{"formula": "Ni4MgSb", "sg": "C2/m", "xc": "hybrid DFT (HSE06)", "average DOS within approximately ±0.2 eV of the Fermi level [states/eV per atom]": 0.409}
{"formula": "Y2NiIn", "sg": "P4/mmm", "xc": "HISS", "average DOS within approximately ±0.2 eV of the Fermi level [states/eV per atom]": 0.372}
{"formula": "Ti2InSi", "sg": "P4/mmm", "xc": "DFT (PBEsol)", "average DOS within approximately ±0.2 eV of the Fermi level [states/eV per atom]": 0.573, "Hill-averaged shear modulus GH [GPa]": 48.67, "isotropic Young's modulus in the Voigt–Reuss–Hill (VRH) scheme [GPa]": 129.0, "C11 [GPa]": 220.5, "C12 [GPa]": 68.85, "C13 [GPa]": 78.12}
{"formula": "AuZn5", "sg": "P-62m", "case": "at 10 GPa", "xc": "DFT (r2SCAN)", "average DOS within approximately ±0.2 eV of the Fermi level [states/eV per atom]": 0.146}
{"formula": "Ta2MoSe4Te2", "sg": "P3m1", "case": "-3.6% [11-20] uniaxial strain", "xc": "r2SCAN+rVV10", "average DOS within approximately ±0.2 eV of the Fermi level [states/eV per atom]": 0.563, "E_strained − E_unstrained [meV atom⁻¹]": 13.76, "σ (uniaxial, tension positive) [GPa]": -5.283}
{"formula": "ScGeO", "sg": "P4/nmm", "xc": "r2SCAN+rVV10", "remark": "doubtful", "average DOS within approximately ±0.2 eV of the Fermi level [states/eV per atom]": 0.352}
{"formula": "V2Mn", "sg": "I4/mmm", "xc": "DFT (PBEsol)", "average DOS within approximately ±0.2 eV of the Fermi level [states/eV per atom]": 0.479, "mean carrier speed at the Fermi energy [10⁵ m/s]": 5.267}
{"formula": "SrPdRhGe2", "sg": "I-4m2", "xc": "hybrid DFT (HSE06)", "average DOS within approximately ±0.2 eV of the Fermi level [states/eV per atom]": 0.479, "C11 [GPa]": 142.5, "C12 [GPa]": 37.02, "C13 [GPa]": 65.75, "C33 [GPa]": 112.1, "C44 [GPa]": 53.39}
{"formula": "Ge2STe3", "sg": "Cm", "case": "(001) biaxial strain, ε∥ = +1.6%, ε⊥ = 0", "xc": "rVV10", "remark": "doubtful: a control may not isolate what it is meant to, or may not be quite as described", "average DOS within approximately ±0.2 eV of the Fermi level [states/eV per atom]": 0.389, "E_strained − E_unstrained [meV atom⁻¹]": 2.735, "average in-plane stress (σxx + σyy)/2 (tensile > 0) [GPa]": 0.816}
{"formula": "MoP", "sg": "P-6m2", "case": "+2.25% shear strain between [11-20] and [1-100]", "xc": "hybrid DFT (HSE06)", "average DOS within approximately ±0.2 eV of the Fermi level [states/eV per atom]": 0.291, "mean carrier speed at the Fermi energy [10⁵ m/s]": 7.812, "E_strained − E_unstrained [meV atom⁻¹]": 2.936, "shear component of the stress tensor [GPa]": 2.986}
{"formula": "3R-NbS2", "sg": "R3m", "xc": "DFT (LDA)", "average DOS within approximately ±0.2 eV of the Fermi level [states/eV per atom]": 0.879, "mean carrier speed at the Fermi energy [10⁵ m/s]": 2.561}
{"formula": "HfPtGa", "sg": "P6_3/mmc", "xc": "DFT (PBEsol)", "average DOS within approximately ±0.2 eV of the Fermi level [states/eV per atom]": 0.509, "Hill-averaged shear modulus GH [GPa]": 63.47, "isotropic Young's modulus in the Voigt–Reuss–Hill (VRH) scheme [GPa]": 169.7, "C11 [GPa]": 324.2, "C12 [GPa]": 141.7, "C13 [GPa]": 123.4}